Simulation summary

| formula | symmetry | system | functional | result |
|---|---|---|---|---|
| Rh6Zn5B | Immm, orthorhombic | - | PET-OMat-S (machine-learned potential) | modulus of rigidity (Hill average) 57.19 GPa; isotropic Young's modulus in the Voigt–Reuss–Hill (VRH) scheme 154.8 GPa; VRH Poisson's ratio 0.354; longitudinal acoustic velocity (polycrystalline average) 5.018 km/s; polycrystalline transverse sound velocity 2.388 km/s; θD from the mean sound velocity 338.6 K |
| ordered Ga2S1.5Te1.5 | Cm, monoclinic | 2D sheet, 1 layer thick | r2SCAN+D3(BJ)+SOC | electron work function 4.9 eV |
| B2Al3N5 | Imm2, orthorhombic | - | PET-OMat-S (machine-learned potential) | atomic volume 9 Å³/atom |
| RhAs3 | Im-3, cubic | ruthenium replacing rhodium (RuRh), 1/8 substitution | rVV10 | substitution energy E_sub 0.7 eV |
| Cd2Zn3S2Se3 (11-20) | R3m, rhombohedral | 4.0 Å thick film | r2SCAN meta-GGA | electron affinity 3.5 eV |
| U2SbN2 (101) | I4/mmm, tetragonal | 7.3 Å thick film | HSE06 hybrid DFT | magnetic moment per atom 0.6 Bohr magnetons per atom |
| In2GaSb3 | Imm2 | (010) surface, 13.5 Å film | PET-OMat-S (machine-learned potential) | surface energy γ 0.4 J/m2 |
| CdHgZn2Se4 | P1 | neutral Se vacancy (next to 1 Hg and 3 Zn), 32-atom cell, from the pure elements | GGA-PBEsol | defect formation enthalpy ΔHf 2.0 eV |